Computed values

compound	symmetry	system	functional	remark	result
lithium gallium sulfide (Li5GaS4)	#11	-	r2SCAN	-	c_V(298 K) 0.932 J/g·K
Au(BF4)F	P4/n	-	r2SCAN	without LO-TO splitting	highest phonon wavenumber at q = 0 (without LO–TO splitting) 1051 cm⁻¹
magnesium zinc selenide (MgZnSe2)	#8	-	r2SCAN+rVV10 and r2SCAN	-	longitudinal e_max 0.19 C m⁻²; effective d_33 along the optimum direction 3.2 pC/N; largest piezoelectric shear constant d 6.1 pC/N; hydrostatic charge coefficient d_h (absolute value) 0.0 pC/N; effective g_33 along the optimum direction 44.6 mV m/N; largest squared electromechanical coupling coefficient for thickness vibration 0.5 %
strontium zirconium oxide (Sr4Zr4O11)	#6	-	r2SCAN	signs depend on the cell's orientation	piezoelectric charge coefficient d11 -5.0 pC/N; piezoelectric charge coefficient d12 2.3 pC/N; piezoelectric charge coefficient d13 -0.8 pC/N; piezoelectric charge coefficient d15 -0.2 pC/N; piezoelectric charge coefficient d24 3.7 pC/N; piezoelectric charge coefficient d26 -1.8 pC/N
cesium telluride (Cs2Te3)	#36	-	HSE06 with spin–orbit coupling	-	intrinsic conductivity per unit relaxation time (σ/τ) at T = 600 K 0.00043 ×10¹⁸ per Ω m s; intrinsic conductivity per unit relaxation time (σ/τ) at T = 900 K 0.023 ×10¹⁸ per Ω m s
thulium pentaphosphide (TmP5)	#11	-	r2SCAN with spin–orbit coupling	The undoped crystal's own electrons and holes change the coefficient by 10 μV/K or more up to 10¹⁹ per cm³ at 600 K and up to 10²⁰ at 900 K, and the second set's often at heavier doping and lower temperature too. Those values, of which some even have their sign reversed, hang on the gap, and on giving electrons and holes the same relaxation time. r2SCAN usually makes a gap too narrow. In the DFT code and without spin-orbit coupling, HSE06 gives these bands a gap of 0.69 eV	intrinsic thermopower at 300 K -138 μV/K; intrinsic thermopower at 600 K -116 μV/K; intrinsic thermopower at 900 K -117 μV/K
silver indium aluminum telluride (Ag2InAlTe4)	#82	-	r2SCAN+rVV10	-	ω_max 317 cm⁻¹; highest LO phonon frequency at Γ 314 cm⁻¹; first moment of the normalized phonon density of states 123 cm⁻¹; Debye temperature Θ_D based on the mean phonon frequency ⟨ω⟩ 236 K; largest gap in the vibrational density of states (VDOS) 114 cm⁻¹; zero-point vibrational energy 22.9 meV/atom
Ag3 O8 P2 Rh1	#12	mobile holes (h⁺)	r2SCAN with spin–orbit coupling	-	(S²σ/τ)_max at T = 300 K 10 ×10¹⁰ W/(m K² s); (S²σ/τ)_max at T = 600 K 22 ×10¹⁰ W/(m K² s); (S²σ/τ)_max at T = 900 K 26 ×10¹⁰ W/(m K² s)